Simulation summary

| Formula | Case | Method | Remark | Result |
|---|---|---|---|---|
| subsurface P interstitial at the Si-terminated ZrSi2(021) surface | c < a < b, 1.6 P nm⁻², lowest-energy position down to 2.58 Å below the surface | BEEF-vdW on rescaled rev-vdW-DF2 geometries | the same calculation in rev-vdW-DF2 missed its lab check on pure metals; a whole plane shifted sideways, so it may depend on the slab's size; metastable, as a structure with a displaced host atom lies over 1 eV lower | absorption energy of P relative to PH3(g) − 3/2 H2(g) (negative = exothermic) 2.28 eV; ΔE relative to on-surface P 3.68 eV |
| atomic fluorine occupying a subsurface interstice of the stepped Rh(211) facet | areal fluorine concentration 1.4 nm⁻², lowest-energy configuration with the atom 2.15–4.3 Å below the surface | rev-vdW-DF2 | this method missed its lab check on pure metals; metastable, as a structure with a displaced host atom lies lower | ΔE_abs = E(host + F) + ½ E(H2, gas) − E(host) − E(HF, gas) 5.04 eV; ΔE relative to on-surface F 5.58 eV |
| subsurface O interstitial at the Sc-terminated ScSi(010) surface | c < a < b, 1.7 O nm⁻², lowest-energy position down to 2.15 Å below the surface | r2SCAN+rVV10 on rescaled rev-vdW-DF2 geometries | the same calculation in rev-vdW-DF2 missed its lab check on pure metals; run without spin, though it may be magnetic | O incorporation energy referenced to gaseous H2O minus H2 (negative means exothermic) -0.59 eV; ΔE relative to on-surface O 0.88 eV |
| F absorbed interstitially just beneath the NiSi(010) surface with Ni/Si termination | axis order b < a < c, 1.7 nm⁻² of F, most stable site (depth ≤ 2.15 Å) | r2SCAN+rVV10 on rescaled rev-vdW-DF2 geometries | the same calculation in rev-vdW-DF2 missed its lab check on pure metals; metastable, as a structure with a displaced host atom lies lower | ΔE_abs = E(host + F) + ½ E(H2, gas) − E(host) − E(HF, gas) 2.34 eV; ΔE relative to on-surface F 4.08 eV |